First-principles data

reaction MoO2(acac)2* → MoO2(CH3C(O)CHC(CH2)O)(acac)* + H* on Mo(321) precovered with 5.4 Al per nm², 1.67 nm² cell, acac: acetylacetonate by rev-vdW-DF2 (remark: this method missed its lab check on clean surfaces' barriers) -> barrier height from the adsorbed reactant to the transition state 0.16 eV, apparent activation energy relative to the gas-phase reactant -5.93 eV
dissociation of adsorbed (CH3)2NNH2 to adsorbed CH3N(CH2)NH2 and H on Ru(0001) with 2.5 preadsorbed acetylacetonate ligands per nm², 1.59 nm² cell, acac: acetylacetonate by RPBE//rev-vdW-DF2 -> barrier height from the adsorbed reactant to the transition state 0.74 eV
elementary step AlH3(N(CH3)3)(ads) → AlH2(N(CH3)3)(ads) + H(ads) on Rh(111) bearing a Cl precoverage of 6.0 nm⁻², cell cross-section 1.01 nm^2 by r2SCAN+rVV10//rev-vdW-DF2 (remark: the same calculation in rev-vdW-DF2 missed its lab check on clean surfaces' barriers; an adsorbed state may be short-lived; it may split as it lands; the saddle has no imaginary mode on a rigid slab; the saddle is mainly another motion than the bond's breaking; the slab's lower magnetic state isn't used) -> barrier height from the adsorbed reactant to the transition state 0.01 eV
*CH3CH2I → *CH2CH2I + *H over Pt(111) by RPBE//rev-vdW-DF2 (remark: further bonds break past the saddle) -> barrier height from the adsorbed reactant to the transition state 0.34 eV, apparent activation energy relative to the gas-phase reactant 0.18 eV
the reaction Al(N(CH3)2)3* → Al(N(CH3)2)2* + N(CH3)2* on Al/Ni-terminated NiAl(110) precovered with 8.5 CO per nm², 1.64 nm² cell by rev-vdW-DF2 (remark: this method missed its lab check on clean surfaces' barriers; the surface itself rearranges) -> barrier height from the adsorbed reactant to the transition state 0.89 eV
the reaction Co(CO)3(NO)* → Co(CO)3* + NO* on Co/Si-terminated CoSi(100) precovered with 12.8 H per nm², 1.17 nm² cell by optB88-vdW//rev-vdW-DF2 (remark: the same calculation in rev-vdW-DF2 missed its lab check on clean surfaces' barriers; the layer rearranges into a higher form than its reference, and a lower one may exist; an adsorbed state may be short-lived; it may split as it lands; only an estimate, as no saddle converged; further bonds break past the saddle) -> barrier height from the adsorbed reactant to the transition state 0.74 eV
reaction SiH3Cl* → SiH2Cl* + H* on Si-terminated MnP-type RhSi(011) (axes b < a < c) precovered with 4.4 CH2CHCH2 per nm², cell cross-section 1.58 nm^2 by rev-vdW-DF2 (remark: this method missed its lab check on clean surfaces' barriers; an adsorbed state may be short-lived; the layer rearranges into a higher form than its reference, and a lower one may exist; DFT didn't follow the whole path) -> barrier height from the adsorbed reactant to the transition state 0.82 eV
elementary step CHCC* → CH* + C2* on the Al-terminated D0₂₃-ZrAl3(110) slab by r2SCAN+rVV10//rev-vdW-DF2 (remark: the same calculation in rev-vdW-DF2 missed its lab check) -> barrier height from the adsorbed reactant to the transition state 1.61 eV
dissociation of adsorbed SiH3CH3 into adsorbed SiH2CH3 and adsorbed H on the Si-terminated (111) surface of CoSi2 precovered with 4.0 cyclopentadienyl (Cp) per nm², cell cross-section 1.49 nm^2 by optB88-vdW//rev-vdW-DF2 (remark: the same calculation in rev-vdW-DF2 missed its lab check on clean surfaces' barriers; the layer has a lower arrangement that the search missed; the barrier may be too high, as the path starts above the reactants' lowest state; the saddle is mainly another motion than the bond's breaking) -> barrier height from the adsorbed reactant to the transition state 1.34 eV, apparent activation energy relative to the gas-phase reactant 0.87 eV
SiH3N(CH3)2* dissociation to SiH2N(CH3)2* + H* on the (100) face of Ni-terminated δ-Ni2Si, axes chosen so that b < a < c, carrying 5.7 Cl per nm², cell cross-section 1.05 nm^2 by RPBE//rev-vdW-DF2 (remark: the layer rearranges into a higher form than its reference, and a lower one may exist; it may split as it lands; the top lies below the separated reactants or products) -> barrier height from the adsorbed reactant to the transition state -0.01 eV
bond-breaking step that turns adsorbed CH4 into adsorbed CH3 plus hydrogen adatom on Al/Ru-terminated RuAl(110) by r2SCAN+rVV10//rev-vdW-DF2 (remark: the same calculation in rev-vdW-DF2 missed its lab check; the slab's lower magnetic state isn't used) -> barrier height from the adsorbed reactant to the transition state 0.60 eV, apparent activation energy relative to the gas-phase reactant 0.35 eV
H2O* ⟶ OH* + H* on a 15.3 nm⁻² Si-precovered, Si-terminated IrSi(011) surface (b < a < c), cell cross-section 1.57 nm^2 by optB88-vdW//rev-vdW-DF2 (remark: the same calculation in rev-vdW-DF2 missed its lab check on clean surfaces' barriers; the surface itself rearranges; the layer is metastable) -> barrier height from the adsorbed reactant to the transition state 0.25 eV, activation energy of the reverse reaction from the separately adsorbed products 2.18 eV
the reaction Cu(Me-amd)* → Cu* + Me-amd* on Al-terminated θ-CuAl2(001) precovered with 6.8 CH3 per nm², 1.46 nm² cell, Me-amd: N,N'-dimethylacetamidinate by r2SCAN+rVV10//rev-vdW-DF2 (remark: the same calculation in rev-vdW-DF2 missed its lab check on clean surfaces' barriers; the surface itself rearranges; the layer rearranges into a higher form than its reference, and a lower one may exist; the saddle has no imaginary mode on a rigid slab) -> barrier height from the adsorbed reactant to the transition state 0.43 eV
Ir(acac)3* → Ir(CH3C(O)CC(CH3)O)(acac)2* + H* on Ir(211)/H (5.5 H per nm²), 1.82 nm² cell, acac: acetylacetonate by optB88-vdW//rev-vdW-DF2 (remark: the same calculation in rev-vdW-DF2 missed its lab check on clean surfaces' barriers) -> barrier height from the adsorbed reactant to the transition state 1.05 eV, transition-state energy relative to that on the clean surface, both referenced to the gas phase 1.58 eV
the reaction AlH(CH3)2* → Al(CH3)2* + H* on Al/Sc-terminated Al3Sc(111) precovered with 2.5 (MeCp) per nm², 2.03 nm² cell by r2SCAN+rVV10//rev-vdW-DF2 (remark: the same calculation in rev-vdW-DF2 missed its lab check on clean surfaces' barriers; the surface itself rearranges; the layer rearranges into a higher form than its reference, and a lower one may exist; may include a further rebuilding of the surface) -> barrier height from the adsorbed reactant to the transition state 0.25 eV, activation energy of the reverse reaction from the separately adsorbed products 0.46 eV, apparent activation energy relative to the gas-phase reactant -1.12 eV
*CH3CHCH → *CH3CCH + *H on Mo5Si3(110) (Si-terminated) by rev-vdW-DF2 (remark: this method missed its lab check) -> barrier height from the adsorbed reactant to the transition state 0.62 eV
reaction CuH* → Cu* + H* on Al/Cu-terminated η2-CuAl(001) (axes b < c < a) by RPBE//rev-vdW-DF2 -> barrier height from the adsorbed reactant to the transition state 1.05 eV
bond-breaking step that turns adsorbed SiI2N(CH3)2 into adsorbed SiIN(CH3)2 plus iodine adatom on Si/Ti-terminated Ti5Si3(0001) by RPBE//rev-vdW-DF2 (remark: the program warned about an electronic state) -> barrier height from the adsorbed reactant to the transition state 0.68 eV
reaction Ni(CH2CHCH2)(Cp)* → Ni(cyclo[CCHCHCHCH])(CH2CHCH2)* + H* on Ni/Si-terminated NiSi(111) precovered with 7.8 Ni per nm², cell cross-section 1.16 nm^2 by optB88-vdW//rev-vdW-DF2 (remark: the same calculation in rev-vdW-DF2 missed its lab check on clean surfaces' barriers; an adsorbed state may be short-lived) -> barrier height from the adsorbed reactant to the transition state 0.80 eV
splitting of surface-bound SiH4 into adsorbed SiH3 and one hydrogen adatom on the silicon-terminated (10-12) face of TaSi2 precovered with 9.2 chlorine atoms per square nanometer, cell cross-section 1.53 nm^2 by r2SCAN+rVV10//rev-vdW-DF2 (remark: the same calculation in rev-vdW-DF2 missed its lab check on clean surfaces' barriers; the surface itself rearranges; an adsorbed state may be short-lived; the layer has a lower arrangement that the search missed; the layer rearranges into a higher form than its reference, and a lower one may exist; may include a further rebuilding of the surface; the layer is metastable) -> barrier height from the adsorbed reactant to the transition state 0.93 eV
the reaction Mo(NH3)Br3* → Mo(HBr)(NH2)Br2* on Mo/N-terminated β-Mo2N(001) by rev-vdW-DF2 (remark: this method missed its lab check; the barrier may be too low, as DFT didn't follow the whole path; the barrier may be far too high, as the path may not begin at the reactant's lowest pose) -> barrier height from the adsorbed reactant to the transition state 1.91 eV
surface reaction Ni(CH3NC(CH3)NCH2)(ads) → Ni(ads) + CH3NC(CH3)NCH2(ads) on Ni2Al3(10-11) (Al termination) by optB88-vdW//rev-vdW-DF2 (remark: the same calculation in rev-vdW-DF2 missed its lab check; the saddle has no imaginary mode on a rigid slab) -> barrier height from the adsorbed reactant to the transition state 0.65 eV
decomposition of AlH(CH3)2* to AlH(CH3)* + CH3* on the (110) face of CoAl terminated by both aluminum and cobalt and carrying 14.3 Al adatoms per square nanometer, cell cross-section 0.91 nm^2 by rev-vdW-DF2 (remark: this method missed its lab check on clean surfaces' barriers; it may split as it lands) -> barrier height from the adsorbed reactant to the transition state 0.12 eV
reaction NbCl5* → NbCl4* + Cl* on Si-terminated NbSi2(10-12) precovered with 3.3 N(CH3)2 per nm², cell cross-section 1.53 nm^2 by RPBE//rev-vdW-DF2 (remark: the layer rearranges into a higher form than its reference, and a lower one may exist; the saddle has no imaginary mode on a rigid slab; the surface itself rearranges; the search may have missed a lower arrangement of the layer; the reactant is unbound in this method, so this means little) -> barrier height from the adsorbed reactant to the transition state 0.23 eV
reaction CpH* → cyclo[CCH2CHCHCH]* + H* on Hf/N-terminated HfN(100) by rev-vdW-DF2 (remark: this method missed its lab check) -> barrier height from the adsorbed reactant to the transition state 1.67 eV, apparent activation energy relative to the gas-phase reactant -0.06 eV
splitting of surface-bound Ta(CH3)3Cl2 into adsorbed Ta(CH3)3Cl and one chlorine adatom on the aluminum-terminated (110) face of Al3Ta precovered with 17.9 tantalum atoms per square nanometer, cell cross-section 1.4 nm^2 by optB88-vdW//rev-vdW-DF2 (remark: the same calculation in rev-vdW-DF2 missed its lab check on clean surfaces' barriers; it may split as it lands) -> barrier height from the adsorbed reactant to the transition state 0.20 eV
reaction Ni(CH2CHCH2)(Cp)* → Ni(Cp)* + CH2CHCH2* on Si-terminated NiSi2(111) precovered with 7.8 Cl per nm², cell cross-section 1.15 nm^2 by RPBE//rev-vdW-DF2 (remark: the surface itself rearranges; the layer rearranges into a higher form than its reference, and a lower one may exist) -> barrier height from the adsorbed reactant to the transition state 2.79 eV, apparent activation energy relative to the gas-phase reactant 2.77 eV
the reaction TiCp2* → Ti(cyclo[CCHCHCHCH])(Cp)* + H* on Si-terminated C49-TiSi2(021) (axes a < c < b) by optB88-vdW//rev-vdW-DF2 (remark: the same calculation in rev-vdW-DF2 missed its lab check; the surface itself rearranges) -> barrier height from the adsorbed reactant to the transition state 0.30 eV
AlH(CH3)2* → AlH(CH3)* + CH3* on the (110) face of RhAl, Al/Rh-terminated, with 11.9 F nm⁻² preadsorbed, cell cross-section 1.01 nm^2 by optB88-vdW//rev-vdW-DF2 (remark: the same calculation in rev-vdW-DF2 missed its lab check on clean surfaces' barriers; the surface itself rearranges; an adsorbed state may be short-lived; it may split as it lands; the layer has a lower arrangement that the search missed; may include a further rebuilding of the surface) -> barrier height from the adsorbed reactant to the transition state 0.21 eV
reaction Ti(N(CH3)2)2(NH3)(Cp)* → Ti(N(CH3)2)(NH3)(Cp)* + N(CH3)2* on N/Ti-terminated TiN(100) by rev-vdW-DF2 (remark: this method missed its lab check; the barrier may be too low, as DFT didn't follow the whole path) -> barrier height from the adsorbed reactant to the transition state 0.54 eV
SiH2I2* → SiH2I* + I* elementary reaction on Si-terminated Mo3Si ((110) facet) with an I precoverage of 5.9 per nm², cell cross-section 1.35 nm^2 by RPBE//rev-vdW-DF2 (remark: only an estimate, as no saddle converged; the reactant is unbound in this method, so this means little) -> barrier height from the adsorbed reactant to the transition state 2.67 eV
MoO2Cl2* → MoOCl2* + O* step on Si-terminated t-MoSi2(112) at a N(CH3)2 precoverage of 4.0 nm⁻², cell cross-section 1.24 nm^2 by RPBE//rev-vdW-DF2 (remark: the surface itself rearranges; it may split as it lands) -> barrier height from the adsorbed reactant to the transition state 0.28 eV